DFT results

Compound; Theory; Shortest Gd–neighbor distance in the first coordination shell [angstrom]; Distance from Gd to its farthest first-shell neighbor [angstrom]
fergusonite GdNbO4; PBEsol; 2.327; 2.437